Computed values

| formula | symmetry | system | theory | result | lab value |
|---|---|---|---|---|---|
| chromium molybdenum fluoride CrMoF<sub>7</sub> | P2<sub>1</sub>/c, No. 14 | - | r2SCAN+U+rVV10 | largest atomic magnetic moment 2.38 μB; μ<sub>0M</sub> 0.00 T; energy gain of the FM state over the most stable alternative spin configuration -7 meV per magnetic atom | - |
| RhSe2 | Pnnm | - | r2SCAN+rVV10 | mass density 7.57 g/cm³; cohesive energy 4.20 eV per atom; DOS(E<sub>F</sub>) 0.794 per eV per atom | RhSe2 (pyrite, Pa-3): density 8.03 g/cm³ (powder, experimental density) |
| lanthanum niobium fluoride LaNbF<sub>7</sub> | P2<sub>1</sub>/c, No. 14 | - | r2SCAN+rVV10 | largest atomic magnetic moment 0.49 μB; μ<sub>0M</sub> 0.10 T | - |
| gallium aluminum molybdenum telluride GaAl<sub>2</sub>MoTe<sub>6</sub> | P-42m, No. 111 | - | r2SCAN+rVV10 | mean atomic volume 28.9 Å³ per atom | - |
| Pd4Te3 | I-43d | - | r2SCAN | mean atomic volume 20.1 Å³ per atom | - |
| Ni3TiO5 | R-3m | - | r2SCAN+U | energy above the lowest-energy combination of other phases 19 meV/atom | - |
| platinum aluminum silicide PtAlSi | F-43m, No. 216 | - | r2SCAN | mass density 8.52 g/cm³; energy above the lowest-energy combination of other phases -30 meV/atom; cohesive energy 5.44 eV per atom; DOS(E<sub>F</sub>) 0.30 per eV per atom | - |
| TiC6 | R-3m | u: 5.4, j: 0.2, double counting: fixed, bands: pbesol, kelvin: 600 | PBEsol+DMFT at 600 K with U = 5.4 eV, J = 0.2 eV and a fixed double counting, paramagnetic | calculated paramagnetic-phase band gap from dynamical mean-field theory 0.0 eV; DMFT quasiparticle mass enhancement m*/m<sub>b</sub> 1.75; DMFT electronic specific heat coefficient per formula unit 16.4 mJ/(mol K²); maximum single-axis long-lived local moment of the paramagnetic phase from DMFT 0.58 μB; largest DMFT instantaneous local moment m<sub>inst</sub> along the spin quantisation axis 1.55 μB | - |